Simulation summary

crystal; space group; case; method; remark; result
zinc-blende SZn; -; phosphorus incorporated on the sulfur sublattice (PS), spin state with total moment 1 μB for defect charge +2 and 0 μB for defect charge +1; HISS; one charge is never the lowest (negative U); "mass-weighted atomic displacement between the relaxed +2 and +1 charge states 4.78 amu^½ Å; maximum atomic displacement between charge states +2 and +1 0.47 Å"
β-N4Si3; #176; germanium incorporated on the silicon sublattice adjacent to hafnium incorporated on the silicon sublattice (GeSi–HfSi), overall spin moment 1 μB when the defect charge is -1, 0 μB when it is -2, metastable arrangement when it is -1; HISS; "it has rearranged away from the named sites; one charge is never the lowest (negative U)"; "mass-weighted atomic displacement between the relaxed -1 and -2 charge states 16.05 amu^½ Å; maximum atomic displacement between charge states -1 and -2 1.11 Å"
HfZrO4; Pc; Sr on Hf's site, net spin 2 μB at charge +2 and 1 μB at charge +1; HISS; the same atoms are lower as another defect; "mass-weighted atomic displacement between the relaxed +2 and +1 charge states 3.57 amu^½ Å; maximum atomic displacement between charge states +2 and +1 0.26 Å"
ferroelectric orthorhombic HfO2; -; nitrogen incorporated on the oxygen sublattice (NO), O site type: 4 × Hf at mean 2.18 Å, spin polarization 1 μB at q = 0 and 0 μB at q = -1, metastable minimum used for q = 0; HISS; -; "mass-weighted atomic displacement between the relaxed 0 and -1 charge states 3.34 amu^½ Å; maximum atomic displacement between charge states 0 and -1 0.13 Å"
Si; -; substitutional gold adjacent to oxygen in an interstitial position (Au_Si–O_i), spin state with total moment 0 μB for defect charge +1 and 1 μB for defect charge 0; DD-r2SCAN; -; "mass-weighted atomic displacement between the relaxed +1 and 0 charge states 1.37 amu^½ Å; maximum atomic displacement between charge states +1 and 0 0.08 Å"
rutile GeO2; #136; cobalt incorporated on the germanium sublattice (CoGe), overall spin moment 0 μB when the defect charge is -1, 1 μB when it is -2, metastable arrangement when it is -2; DD-r2SCAN; a lower electronic state was found; "mass-weighted atomic displacement between the relaxed -1 and -2 charge states 1.31 amu^½ Å; maximum atomic displacement between charge states -1 and -2 0.12 Å"
substitutional In on an Hf site near the amorphous HfO2/amorphous In3GaZn2O8 interface; -; distance to interface 1 = 2.1 Å, in a-HfO2, O coordination number 8; HSE06 hybrid DFT; "one site in one model; involves a charge at which the stack's own anions bond to each other; this method missed its lab check; includes rebonding"; ΔQ between the relaxed geometries of charge states +1 and -1 11.0 amu^½ Å
AsGa; -; tantalum in an interstitial position (Ta_i), spin state with total moment 2 μB for defect charge +1 and 1 μB for defect charge 0; HSE06 hybrid DFT; -; "mass-weighted atomic displacement between the relaxed +1 and 0 charge states 3.61 amu^½ Å; maximum atomic displacement between charge states +1 and 0 0.15 Å"
MgO; -; zirconium incorporated on the magnesium sublattice (ZrMg), spin state with total moment 0 μB for defect charge +2 and 1 μB for defect charge +1; DD-r2SCAN; -; "mass-weighted atomic displacement between the relaxed +2 and +1 charge states 1.13 amu^½ Å; maximum atomic displacement between charge states +2 and +1 0.11 Å"
anatase (O2Ti); -; cobalt incorporated on the titanium sublattice (CoTi), overall spin moment 3 μB when the defect charge is +2, 2 μB when it is +1, metastable arrangement when it is +1; HISS; "the same atoms are lower as another defect; the spin is unsure"; "mass-weighted atomic displacement between the relaxed +2 and +1 charge states 1.46 amu^½ Å; maximum atomic displacement between charge states +2 and +1 0.09 Å"
AlN; -; tungsten incorporated on the aluminum sublattice (WAl), spin state with total moment 3 μB for defect charge 0 and 4 μB for defect charge -1; HISS; the spin is unsure; "mass-weighted atomic displacement between the relaxed 0 and -1 charge states 2.77 amu^½ Å; maximum atomic displacement between charge states 0 and -1 0.18 Å"
zinc-blende CSi; -; silicon self-interstitial (Si_i), spin state with total moment 1 μB for defect charge +3 and 2 μB for defect charge +2; DD-r2SCAN; "the spin is unsure; depends on the cell's size"; "mass-weighted atomic displacement between the relaxed +3 and +2 charge states 0.38 amu^½ Å; maximum atomic displacement between charge states +3 and +2 0.03 Å"
missing N atom near the interface of a HfO2 film on GaN(0001); -; GaN (0001) Ga-face against HfO2, interface 1, 1.5 Å into GaN, site bonded to 4 Ga; HSE06 hybrid DFT; "one site in one model; the defect moves or rebonds away from this site; includes a wider rearrangement of the stack; not converged with the cell's size; this method missed its lab check; includes rebonding"; ΔQ between the relaxed geometries of charge states +3 and +1 18.4 amu^½ Å
corundum (Al2O3); -; yttrium incorporated on the aluminum sublattice adjacent to an oxygen monovacancy (YAl–VO), spin state with total moment 1 μB for defect charge -1 and 0 μB for defect charge -2; DD-r2SCAN; the spin is unsure; "mass-weighted atomic displacement between the relaxed -1 and -2 charge states 1.65 amu^½ Å; maximum atomic displacement between charge states -1 and -2 0.20 Å"
CdTe; -; rhenium incorporated on the cadmium sublattice (ReCd), overall spin moment 0 μB when the defect charge is +1, 1 μB when it is 0, metastable arrangement when it is 0; r2SCAN meta-GGA; a lower electronic state was found; "mass-weighted atomic displacement between the relaxed +1 and 0 charge states 4.31 amu^½ Å; maximum atomic displacement between charge states +1 and 0 0.18 Å"
O vacancy in the near-interface region of amorphous Al2O3 on a single MoS2 layer; -; distance to interface 1 = 4.4 Å, in a-Al2O3, Al coordination number 3; HSE06+D3(BJ); "one site in one model; one charge is only metastable; includes a wider rearrangement of the stack; not converged with the cell's size; a lower structure may be missing; this method missed its lab check; includes rebonding"; ΔQ between the relaxed geometries of charge states +2 and 0 10.2 amu^½ Å
H interstitial near the amorphous HfO2/amorphous In2O3 interface; -; depth of 0.6 Å in amorphous In2O3 from interface 1, 1 O neighbor(s) in charge state +1, 2 Hf and 1 In neighbor(s) in charge state -1; HSE06 hybrid DFT; "one site in one model; one charge is only metastable; its depth differs with its charge; this method missed its lab check; includes rebonding"; ΔQ between the relaxed geometries of charge states +1 and -1 21.5 amu^½ Å
tetragonal SrTiO3; I4/mcm; Cd on Ti's site, net spin 0 μB at charge 0 and 1 μB at charge -1; HSE06 hybrid DFT; "one charge is never the lowest (negative U); depends on the cell's size; may include a distortion of the host itself"; "mass-weighted atomic displacement between the relaxed 0 and -1 charge states 4.08 amu^½ Å; maximum atomic displacement between charge states 0 and -1 0.60 Å"
O vacancy near the Al2O3/Ga-terminated GaAs(001) interface; -; 5.9 Å into the amorphous Al2O3 from interface 2, the lower cation-terminated (001) face of GaAs against Al2O3, at a site bonded to 3 Al; HSE06 hybrid DFT; "one site in one model; a metastable level; this method missed its lab check; includes rebonding"; ΔQ between the relaxed geometries of charge states +1 and 0 10.5 amu^½ Å
monoclinic O2Zr; #14; silver incorporated on the zirconium sublattice (AgZr), spin state with total moment 1 μB for defect charge 0 and 0 μB for defect charge -1; HSE06 hybrid DFT; "one charge is never the lowest (negative U); the same atoms are lower as another defect"; "mass-weighted atomic displacement between the relaxed 0 and -1 charge states 2.77 amu^½ Å; maximum atomic displacement between charge states 0 and -1 0.21 Å"
near-interfacial V_O in an amorphous La2O3/HfO2 bilayer, both layers amorphous; -; d = 0.4 Å from interface 2 into a-HfO2, first shell 3 Hf / 1 La; HSE06 hybrid DFT; "one site in one model; not converged with the cell's size; a lower structure may be missing; this method missed its lab check; includes rebonding"; ΔQ between the relaxed geometries of charge states +2 and 0 22.6 amu^½ Å
substitutional In on an Hf site near the amorphous HfO2/amorphous InGa3Zn2O8 interface; -; distance to interface 2 = 5.7 Å, in a-HfO2, O coordination number 7; HSE06 hybrid DFT; "one site in one model; includes a wider rearrangement of the stack; involves a charge at which the stack's own anions bond to each other; not converged with the cell's size; this method missed its lab check; includes rebonding"; ΔQ between the relaxed geometries of charge states +1 and -1 18.8 amu^½ Å
zinc-blende GaP; F-43m; vacancy of Ga, net spin 1 μB at charge -2 and 0 μB at charge -3; DD-r2SCAN; -; "mass-weighted atomic displacement between the relaxed -2 and -3 charge states 2.66 amu^½ Å; maximum atomic displacement between charge states -2 and -3 0.23 Å"
monoclinic Ga2O3; -; potassium incorporated on the gallium sublattice (KGa), Ga site type: 6 × O at mean 2.00 Å, spin polarization 0 μB at q = 0 and 1 μB at q = -1; HSE06 hybrid DFT; one charge is never the lowest (negative U); "mass-weighted atomic displacement between the relaxed 0 and -1 charge states 4.91 amu^½ Å; maximum atomic displacement between charge states 0 and -1 0.59 Å"